AsBi2Ga2In (space group I-4m2, No. 119); DFT (PBEsol); K0: 45 GPa
V2PdAsS4 (space group P-3m1); DFT (PBEsol); K0: 111 GPa
Cs5HBr2F2 (space group C2/m); SevenNet-l3i5 (machine-learned potential); K0: 12 GPa
Ti2IrRhSb2 (space group P-4m2); r2SCAN meta-GGA; K0: 163 GPa
Cu2HgSSe3Sn (space group Cm, No. 8); DFT-LDA; K0: 70 GPa
Ir3Ti5 (space group P4/mmm, No. 123); DFT (PBEsol); K0: 205 GPa
MgN4Sc2Zr (space group I-42m, No. 121); DFT (PBEsol); K0: 138 GPa
ordered ZnS0.8Te0.2 (space group P3m1, No. 156); MACE-MPA-0 (machine-learned potential); K0: 60 GPa
Al5Ru (space group P-3m1, No. 164); DFT (PBEsol); K0: 106 GPa
MnV8W3 (space group P-4m2, No. 115); DFT (PBEsol); K0: 223 GPa
CTiV (space group P3m1, No. 156), m/n superlattice, m = 1, n = 1; GFN1-xTB (tight binding) (remark: doubtful: the cell is unstable against strain in DFT); K0: 163 GPa
RhSc2Zn (space group Fm-3m, No. 225); PET-OMAD-S (machine-learned potential); K0: 112 GPa
SrAlB2O6 (space group R-3); MACE-MPA-0 (machine-learned potential); K0: 97 GPa
Nb5Sn (space group Cmmm, No. 65); HSE06 hybrid DFT; K0: 176 GPa
BeCdSe2 (space group Pmn21); PET-MAD-S 1.6 (machine-learned potential); K0: 58 GPa
Ba2AgP (space group R-3m); r2SCAN meta-GGA; K0: 23 GPa